{"compound": "an interstitial N2 molecule in amorphous In-Ga-Zn oxide (In:Ga:Zn = 2:2:1)", "system": "at a site beside a void where it rests at charge 0 as an N2 molecule, with N bonded to no metal, and N bonded to no metal, Fermi level at the conduction band minimum, against N2 gas", "method": "r²SCAN", "remark": "a learned potential made the glass; not checked against measurements; without dispersion; one site in one model", "energy of formation for charge state 0 [eV]": 0.10}
{"compound": "4H-SiC", "space_group": "P63mc", "system": "interstitial C next to interstitial N, 4H polytype, charge -1, C1 symmetry, local vibrational mode: the 2nd highest of 7, shared by the defect's N and C", "method": "r²SCAN", "harmonic vibrational frequency [cm-1]": 1253, "harmonic LVM frequency (defect nitrogen as ¹⁵N instead of ¹⁴N) [cm-1]": 1239, "harmonic vibrational wavenumber after ¹²C → ¹³C isotopic substitution of the defect's C [cm-1]": 1230}
{"compound": "tetragonal perovskite lead titanate", "system": "Co on the Pb site, each chemical potential set to the energy per atom of the pure element", "method": "r2SCAN with HSE06 band edges", "remark": "not checked against measurements", "formation energy with the Fermi level at midgap [eV]": 1.28, "preferred defect charge q with the electron chemical potential at mid-gap [e]": 0.00}
{"compound": "Ir(111) surface step *Ir(acac)2 + *O → *Ir(CH3C(O)CC(CH3)O)(acac) + *OH", "system": "acac: acetylacetonate", "method": "harmonic transition-state theory on r2SCAN+rVV10//rev-vdW-DF2", "remark": "the same calculation in rev-vdW-DF2 missed its lab check on barriers; the barrier may be too low, as DFT didn't follow the whole path", "log10(k_f/s⁻¹) at 200 °C, per site at unit coverages": -2.6, "log10(k_f/s⁻¹) at 300 °C, per site at unit coverages": -0.1, "log10(k_f/s⁻¹) at 400 °C, per site at unit coverages": 1.7, "log10(k_rev/s⁻¹) at 300 °C, per site at unit coverages": -4.8}
{"compound": "clean germanium (001) surface with a 2×1 reconstruction", "system": "neutral In atom on Ge's site, cell cross-section 1.28 nm² parallel to the surface", "method": "r2SCAN+rVV10", "mean length of the In atom's bonds to the host (in the ninth atomic layer) [Å]": 2.56}
{"compound": "SiHCl3* → SiCl3* + H* on the Si-terminated C54-TiSi2(111) surface", "method": "optB88-vdW//rev-vdW-DF2", "remark": "not checked against measurements; an adsorbed state has a lower form, perhaps behind a barrier; a pose with a barely broken bond is lower", "reaction energy E_rxn, non-interacting separate adsorbates [eV]": -0.62}
{"compound": "gaseous MoCl5(AsH3)⁻", "system": "triplet, anion of: (arsine)pentachloromolybdenum", "method": "r2SCAN-D4//ωB97X-D3(BJ)", "remark": "the singlet is spin-contaminated, so the true gap is probably about twice this", "singlet–triplet electronic energy gap (E_S − E_T) [eV]": 0.37}
{"compound": "monoclinic HfO2", "space_group": "P21/c", "system": "vacancy of Hf, net spin 1 μB at charge +1 and 0 μB at charge 0", "method": "HSE06", "remark": "the same atoms are lower as another defect; the host also self-traps holes; from an extrapolated curve; such barriers missed their lab check, and real ones can be far lower", "classical thermal barrier for hole capture from the 1D configuration-coordinate model, starting charge state 0 [eV]": 0.03, "Marcus-theory energy barrier to hole capture, initial charge 0 [eV]": 0.06}
{"compound": "hydroxylated alpha-Al2O3 (0001) surface with 15.3 bridging OH groups per square nanometre", "system": "reaction (O)2AlCl* + H2O → (O)2Al(OH)* + HCl (co-reactant's ligand exchange; following O-H* + AlCl3 → O-AlCl2* + HCl and then O-H* + O-AlCl2* → (O)2AlCl* + HCl; the grafted Al is bonded to two O and one OH of the surface), cell cross-section 1.37 nm² parallel to the surface", "method": "transition-state theory on r2SCAN+rVV10", "remark": "this method missed its lab check on barriers; the products lie above the transition state; the saddle may be that of another motion", "base-10 logarithm of the rate constant (s⁻¹) at 300 °C, with the adsorbed state as the initial state": 8.1, "base-10 logarithm of the rate constant (s⁻¹) at 400 °C, with the adsorbed state as the initial state": 8.7}
{"compound": "a layer of atomic O on the Al/Sc-terminated Al3Sc(111) surface", "system": "10.3 O atoms/nm²", "method": "rev-vdW-DF2", "remark": "this method missed its lab check on pure metals; the layer reconstructs the surface, and other reconstructions may be lower", "mean adsorption energy per O atom (O taken from gaseous H2O minus H2, negative if exothermic) [eV]": -2.30}
{"compound": "gaseous CoF(CO)2", "system": "name: dicarbonylfluorocobalt", "method": "PBE0-D3(BJ)//ωB97X-D3(BJ)", "remark": "not checked against measurements; the double hybrid and the other functionals disagree", "vertical first electron affinity [eV]": 1.30}
{"compound": "Al(CH3)3 + CH3OH → Al(CH3O)(CH3)2 + CH4 (gas-phase protonolysis)", "method": "transition-state theory with Eckart tunneling on r2SCAN-D4//ωB97X-D3(BJ)", "remark": "the same calculation in ωB97M-V missed its lab check on rates; overstated, as the saddle lies below the reactants", "base-10 logarithm of the limiting high-pressure rate constant k_∞ in cm³ molecule⁻¹ s⁻¹ at 100 °C": -9.6, "base-10 logarithm of the limiting high-pressure rate constant k_∞ in cm³ molecule⁻¹ s⁻¹ at 200 °C": -10.2, "base-10 logarithm of the limiting high-pressure rate constant k_∞ in cm³ molecule⁻¹ s⁻¹ at 300 °C": -10.7, "base-10 logarithm of the limiting high-pressure rate constant k_∞ in cm³ molecule⁻¹ s⁻¹ at 400 °C": -11.1}
{"compound": "rhombohedrally stacked H-MoTe2 bilayer (AbA/BcB from bottom to top)", "system": "out-of-plane pressure of 0.5 GPa, stacking labeled bottom to top, anions in uppercase", "method": "rev-vdW-DF2 with spin-orbit coupling", "remark": "not checked against measurements", "E_v(K) vs. top-surface vacuum level [eV]": -4.959, "fraction of the VBM state localized on layer 1 from the bottom [%]": 2, "fraction of the VBM state localized on layer 2 from the bottom [%]": 98, "conduction band minimum at 0.60 of the way along Γ–K relative to the top vacuum level [eV]": -4.063, "fraction of the CBM probability density in layer 1 from the bottom [%]": 61, "fraction of the CBM probability density in layer 2 from the bottom [%]": 39}
{"compound": "reaction Mo((CH3)3CN)2(N(CH3)2)2* → Mo((CH3)3CN)2(CH3NCH2)(N(CH3)2)* + H* on Si-terminated hexagonal MoSi2(10-11)", "method": "r2SCAN+rVV10//rev-vdW-DF2", "remark": "the same calculation in rev-vdW-DF2 missed its lab check; further bonds break past the saddle", "reaction barrier measured from the adsorbed reactant [eV]": 1.21, "E_TS relative to the gas-phase reactant [eV]": -1.60}
{"compound": "an intermediate of the gas-phase oxygen transfer WO3 + CO → WO2 + CO2", "system": "singlet, with both the old and the new bonds", "method": "PW6B95-D3(BJ)//ωB97X-D3(BJ)", "remark": "not checked against measurements", "ΔH_298 with respect to the isolated reactants [kJ mol⁻¹]": -93.9}
{"compound": "fragmentation of gaseous SiHFBr⁺ to SiFBr⁺ and a neutral H atom", "method": "ωB97M-V//ωB97X-D3(BJ)", "remark": "not checked against measurements", "reaction energy for dissociation at 0 K [eV]": 3.79}
{"compound": "(10-14) NiCl2 surface", "system": "reaction Ni(THF)2* + 2 Cl* → Ni vacancy + NiCl2(THF)2(g) at a top Ni atom (originally bonded to 5 Cl), simulation cell with a 1.44 nm² cross-section parallel to the surface", "method": "HSE06-D3(BJ)//r2SCAN+rVV10", "remark": "not checked against measurements", "energy to desorb the etch product [eV]": 2.35}
{"compound": "hydroxylated (-111) surface of monoclinic ZrO2, with 4.5 bridging OH groups per nm²", "system": "HfCl4 adsorbed on a full inhibitor layer of (dimethylamino)trimethylsilane (bound by SiMe3(NMe2) + H* → SiC3H9* + C2H7N; 3.0 per nm²), less one molecule per cell,, cell footprint 1.33 nm²", "method": "transition-state theory on optB88-vdW//r2SCAN+rVV10", "remark": "not checked against measurements; with estimated vibrations", "Arrhenius activation energy of molecular desorption at 250 °C [eV]": 1.85, "log10 of the rate constant for non-dissociative desorption in s⁻¹ at 150 °C": -4.8, "log10 of the rate constant for non-dissociative desorption in s⁻¹ at 250 °C": -0.5, "log10 of the rate constant for non-dissociative desorption in s⁻¹ at 350 °C": 2.3}
{"compound": "bare TiN(100) surface", "system": "reaction [C6H6N]* + RuCp2 → C5H5* + [C6H6N]Ru(C5H5) (RuCp2 = bis(cyclopentadienyl)ruthenium) at a full inhibitor layer of aniline (bound by aniline → C6H6N* + ½ H2; 4.5 per nm²), cell footprint 1.78 nm²", "method": "optB88-vdW//r2SCAN+rVV10", "remark": "not checked against measurements; from a constrained structure, not a true saddle; its electronic state is in doubt", "reaction barrier from the adsorbed state [eV]": 4.99}
{"compound": "gas-phase reaction Al(CH3CH(CH2)CH3)2Br → Al(CH3CH(CH2)CH3)Br + CH3CH(CH2)CH3", "method": "CCSD(T)//PBE0-D3(BJ)", "remark": "not checked against measurements", "molar enthalpy of reaction at 298 K [kJ mol⁻¹]": 328.4}
{"compound": "N2O on the clean, siloxane-closed (0001) surface of α-quartz SiO2", "system": "adsorbed without dissociation, 0.70/nm²", "method": "RPBE-D3//r2SCAN+rVV10", "remark": "not checked against measurements", "E_slab+ads − E_slab − E_ads,free [eV]": -0.19}
{"compound": "missing Si atom close to the Si4O5N2/Si(001) heterointerface", "system": "Si side of interface 2, 1.8 Å in, site bound to 4 Si", "method": "r²SCAN", "remark": "one site in one model; includes a wider rearrangement of the stack; not converged with the cell's size; the same calculation in HSE06 missed its lab check", "ε(0/-1) − E_VBM, Si [eV]": 0.44}
{"compound": "amorphous TiO2 with 4.1 OH per nm²", "system": "reaction O-H* + Ru(tmm)(CO)3 → O-Ru(CO)3(tmm·H)* (Ru(tmm)(CO)3 = tricarbonyl(trimethylenemethane)ruthenium) at a full inhibitor layer of ethanol (bound by EtOH + OH* → C2H5O* + H2O; 4.1 per nm²), less one molecule per cell,, 1.46 nm² cell, gas at 10 Pa", "method": "transition-state theory on rev-vdW-DF2//r2SCAN+rVV10", "remark": "not checked against measurements; one patch of a glass that a learned potential made; with estimated vibrations", "Arrhenius E_a of the reaction from the adsorbed state at 250 °C [eV]": 1.33, "log10 of the rate constant from the adsorbed state in s⁻¹ at 250 °C": -0.2, "log10(k_rev/s⁻¹) at 250 °C": 3.3, "log10 of the site-normalized forward reaction rate in s⁻¹ at 250 °C, treating the reaction as irreversible": -9.7}
{"compound": "gaseous (tert-butyl)tris(dimethylamido)tin (Sn(tBu)(NMe2)3)", "system": "N atom (bonded to 2 C and Sn; one of 3 alike), isolated molecule", "method": "r2SCAN ΔSCF on r2SCAN+rVV10 geometries", "N 1s core ionization energy (vacuum-level reference, calibrated using one measured peak) [eV]": 403.19, "N 1s XPS peak shift in binding energy, referenced to N with 3 bonded H neighbours in NH3 vapour [eV]": -2.33, "initial-state part of BE(N 1s) − BE(1s of N bonded to 3 H in NH3 gas) [eV]": -0.10, "final-state component ΔE_final of the N 1s shift from N bonded to 3 H in NH3 gas [eV]": -2.23}